{"compound": "FeAlF₆", "space_group": "R3̄", "system": "neutral antisite iron on the aluminum sublattice, 32-atom cell", "method": "PBEsol+DMFT", "largest long-lived d-shell local moment in the paramagnetic state [Bohr magnetons]": 4.810, "maximum equal-time d-shell moment [Bohr magnetons]": 4.827}
{"compound": "MgHfBi", "space_group": "P4/nmm", "system": "(100)-oriented surface, 6.5 Å film", "method": "vdW-DF3-opt1", "remark": "doubtful: it includes the strain energy of another functional's geometry", "γ_surf [J/m^2]": 1.21}
{"compound": "ZrCoZn", "space_group": "P6̄2m", "system": "(101̄0)-oriented surface, 17.6 Å film", "method": "PBEsol", "vacuum work function [eV]": 3.81}
{"compound": "PdTe₂", "space_group": "P3̄m1", "system": "platinum-on-palladium substitution, 1 in 9", "method": "PBEsol", "DOS near E_F (about ±0.4 eV) [states/eV per atom]": 0.432}
{"compound": "TiTaC", "space_group": "P3m1", "method": "PBEsol", "remark": "without LO-TO splitting", "highest optical phonon frequency at Γ [cm⁻¹]": 644}
{"compound": "SrMnPdAs₂", "space_group": "I4̄m2", "system": "(100)-oriented surface, 8.3 Å film", "method": "HSE06", "remark": "doubtful: it includes the strain energy of another functional's geometry", "γ_surf [J/m^2]": 1.11}
{"compound": "TaPt2SSe5", "space_group": "P3m1", "system": "neutral Pt vacancy (next to 3 S and 3 Se), 36-atom cell, from the pure elements", "method": "rVV10", "formation energy E_f [eV]": 3.33}
{"compound": "HfTiCoIn", "space_group": "P4mm", "system": "(110)-oriented surface, 4.2 Å film", "method": "PBEsol", "DOS near E_F (about ±0.2 eV) [states/eV per atom]": 0.833, "maximum site-projected spin moment [Bohr magnetons]": 0.000}
{"compound": "FePt₅Zn₄", "space_group": "P4/mmm", "system": "(110)-oriented surface, 4.0 Å film", "method": "HISS", "remark": "doubtful: it includes the strain energy of another functional's geometry", "γ_surf [J/m^2]": 1.83}
{"compound": "PdSi₃P₄", "space_group": "I4̄2m", "system": "gallium-on-silicon substitution (site 1 of 2), 1 in 12", "method": "r²SCAN", "cell length a [Å]": 5.242, "c-axis lattice parameter [Å]": 10.68, "mean distance between the dopant and its 4 nearest neighbours [Å]": 2.324, "per-atom volume change ΔV/V_0 [%]": 0.832}
{"compound": "Mg₂Zn₆S₅Se₃", "space_group": "P3m1", "system": "aluminum-on-zinc substitution (site 3 of 6), 1 in 18", "method": "HSE06", "theoretical HOMO-LUMO energy gap ΔE_HL [eV]": 0.000}
{"compound": "AcLaS₄", "space_group": "Cm", "system": "(010)-oriented surface, 5.2 Å film", "method": "v2-sregTM", "E_vac − E_VBM [eV]": 5.14}
{"compound": "Ba₆RhPd", "space_group": "C2/m", "system": "neutral palladium monovacancy, 32-atom cell", "method": "r2SCAN+SOC", "DOS near E_F (about ±0.4 eV) [states/eV per atom]": 0.801}
{"compound": "Cs2Te3", "space_group": "Cmc21", "system": "(110) surface, 20.6 Å film", "method": "PBEsol", "E_vac − E_VBM [eV]": 4.06}
{"compound": "KAsF₆", "space_group": "R3̄m", "system": "(112̄0)-oriented surface, 7.5 Å film", "method": "HSE06", "CBM depth below vacuum [eV]": 2.95}
{"compound": "ZrCoSi₃", "space_group": "Cmmm", "system": "(100)-oriented surface, 7.6 Å film", "method": "HSE06", "DOS near E_F (about ±0.2 eV) [states/eV per atom]": 0.446}
{"compound": "V₃C", "space_group": "Pnma", "method": "r²SCAN", "cell length a [Å]": 5.466, "lattice parameter b [Å]": 6.581, "c-axis lattice parameter [Å]": 4.842, "mass per unit volume [g/cm3]": 6.286, "average nearest-neighbor distance [Å]": 2.127, "closest atom–atom distance [Å]": 2.090}
{"compound": "CaHg2", "space_group": "P6/mmm", "system": "(11-20) surface, 12.2 Å film", "method": "BLYP", "remark": "doubtful", "DOS near E_F (about ±0.2 eV) [states/eV per atom]": 0.554}
{"compound": "ScRuNiSi₂", "space_group": "I4̄m2", "system": "(100)-oriented surface, 11.5 Å film", "method": "r²SCAN", "γ_surf [J/m^2]": 2.25}
{"compound": "SrScPt₂Ga₂", "space_group": "P3̄m1", "method": "PBEsol", "lowest zone-centre optic mode frequency (negative when imaginary) [cm⁻¹]": 63.53}
{"compound": "ordered Zr₀.₅Ti₀.₅Se₂", "space_group": "P2/m", "system": "antimony-on-titanium substitution, 1 in 4", "method": "HSE06+D3(BJ)", "DOS near E_F (about ±0.4 eV) [states/eV per atom]": 0.198}
{"compound": "VMoSn₃Te₁₀", "space_group": "Cm", "method": "MACE-MPA-0 (machine-learned potential)", "shear modulus (VRH average) [GPa]": 10.08, "Young's modulus (Voigt–Reuss–Hill average) [GPa]": 27.28, "max. Γ phonon freq. (computed cell) [cm⁻¹]": 163.9, "VRH Poisson's ratio": 0.353, "aggregate compressional wave velocity V_P [km s⁻¹]": 2.602, "transverse wave speed c_T in a polycrystalline solid [km s⁻¹]": 1.240}
{"compound": "MgHf4N5", "space_group": "I4/m", "method": "HSE06", "remark": "doubtful: it includes the strain energy of another functional's geometry", "ΔE_f [eV/atom]": -1.70}
{"compound": "Hf₂Cr₃Mn", "space_group": "R3̄m", "system": "tantalum-on-hafnium substitution, 1 in 8", "method": "LAK", "DOS near E_F (about ±0.4 eV) [states/eV per atom]": 0.696}